- η-AuSn4 (space group Ccce), started as Ccce: LAK density of states within about 0.2 eV of the Fermi level 0.379 states/eV per atom
- AlAgYLa (space group P4mm, no. 99): r2SCAN-L density of states within about 0.2 eV of the Fermi level 0.723 states/eV per atom, mean Fermi velocity 3.109 10⁵ m/s
- InFe2Nb2 (space group P4/mbm, no. 127): TM density of states within about 0.2 eV of the Fermi level 0.806 states/eV per atom
- W2CoAl3 (space group R-3m), +3% biaxial strain in the (0001) plane: MGGAC density of states within about 0.2 eV of the Fermi level 0.294 states/eV per atom
- Cu2AuGeTe4 (space group I-42m, no. 121), (001) plane strained biaxially by +3%, remaining dimensions unchanged: r²SCAN density of states within about 0.2 eV of the Fermi level 0.515 states/eV per atom, energy relative to the unstrained cell 17.27 meV/atom, mean in-plane stress, positive in tension 3.216 GPa
- WPtS3Se (space group Pm): LDA density of states within about 0.2 eV of the Fermi level 0.408 states/eV per atom
- Co2Cr (space group Cmcm, no. 63), (001) plane strained biaxially by -2%: PBEsol density of states within about 0.2 eV of the Fermi level 1.095 states/eV per atom, energy relative to the unstrained cell 16.66 meV/atom, mean in-plane stress, positive in tension -13.76 GPa
- FeRu2Ti3 (space group P4/mmm, no. 123), P = 12 GPa: PBEsol density of states within about 0.2 eV of the Fermi level 0.322 states/eV per atom
- SnHg2PbS4 (space group Pmmm, no. 47): PBEsol density of states within about 0.2 eV of the Fermi level 0.213 states/eV per atom
- PtV3B4 (space group Pmmm, no. 47), (001) plane strained biaxially by -1.5%: SOGGA density of states within about 0.2 eV of the Fermi level 0.810 states/eV per atom
- V6CrGe (space group Pm-3): r2SCAN-L density of states within about 0.2 eV of the Fermi level 0.847 states/eV per atom
- TiGe (space group Cmmm, no. 65), cell parameters taken from TiSi: PBEsol density of states within about 0.2 eV of the Fermi level 0.511 states/eV per atom
- half-Heusler SnInLi: WC+SOC density of states within about 0.2 eV of the Fermi level 0.070 states/eV per atom
- AgIn6Sn (space group P4/mmm): HSE06 density of states within about 0.2 eV of the Fermi level 0.396 states/eV per atom
- Sr2ZrIrO6 (space group C2/m), at 2 GPa: PBEsol density of states within about 0.2 eV of the Fermi level 0.497 states/eV per atom, spin polarisation near the Fermi level -23.26 %, largest spin moment on one atom 0.317 μB
- Ni3TiSiGe (space group P-6m2, no. 187), P = 4 GPa: r²SCAN density of states within about 0.2 eV of the Fermi level 0.650 states/eV per atom
- AgAuPd6 (space group P4/mmm, no. 123): r2SCAN+SOC (remark: doubtful) density of states within about 0.2 eV of the Fermi level 1.032 states/eV per atom
- Sn (space group P63/mmc, no. 194): LDA density of states within about 0.2 eV of the Fermi level 0.061 states/eV per atom
- AlRu2Y3 (space group P4/mmm, no. 123), cell parameters taken from Y3Ru2In: WC density of states within about 0.2 eV of the Fermi level 0.558 states/eV per atom
- Cu2Ge2SSe3 (space group Cmmm, no. 65): r²SCAN density of states within about 0.2 eV of the Fermi level 0.495 states/eV per atom
- Te (space group Pm-3m): r²SCAN density of states within about 0.2 eV of the Fermi level 0.562 states/eV per atom, mean Fermi velocity 15.66 10⁵ m/s
- InCuIrTi (space group F-43m, no. 216), cell parameters taken from ZrIrCuIn: SCAN density of states within about 0.2 eV of the Fermi level 0.832 states/eV per atom, mean Fermi velocity 3.035 10⁵ m/s
- PtRuW2 (space group P4/mmm, no. 123), cell parameters taken from W2RuNi: WC (remark: doubtful) density of states within about 0.2 eV of the Fermi level 0.442 states/eV per atom
- Al2CrHf3C2 (space group P3m1, no. 156): vdW-DF (remark: doubtful: the average over energy may be far from the value at the Fermi level itself, and can even change the other way) density of states within about 0.2 eV of the Fermi level 0.449 states/eV per atom
- HgSbAs (space group R3m): rev-vdW-DF2 density of states within about 0.2 eV of the Fermi level 0.231 states/eV per atom, mean Fermi velocity 6.345 10⁵ m/s
- InTi2Hf2 (space group Pmmm, no. 47), (001) plane strained biaxially by +2%: HLE17 density of states within about 0.2 eV of the Fermi level 1.235 states/eV per atom
- Mo2S3 (space group P21/m, no. 11), uniaxial [010] strain of +0.5%: r²SCAN density of states within about 0.2 eV of the Fermi level 0.413 states/eV per atom
- Cu7Ag (space group Fm-3m): WC density of states within about 0.2 eV of the Fermi level 0.318 states/eV per atom
- Bi3S4 (space group R-3m, no. 166), (0001) plane strained biaxially by +1.6%: HSE06+D3(BJ) density of states within about 0.2 eV of the Fermi level 0.296 states/eV per atom, energy relative to the unstrained cell 4.231 meV/atom, mean in-plane stress, positive in tension 1.600 GPa
- Ca2TaO3 (space group Immm): WC density of states within about 0.2 eV of the Fermi level 0.405 states/eV per atom
- FeAg8 (space group I4/mmm, no. 139): PBEsol+SOC (remark: not the ground state) density of states within about 0.2 eV of the Fermi level 0.706 states/eV per atom, largest spin moment on one atom 2.972 μB, largest orbital moment on one atom, in size 0.137 μB
- GaNiHf (space group P-62m, no. 189): r²SCAN density of states within about 0.2 eV of the Fermi level 0.275 states/eV per atom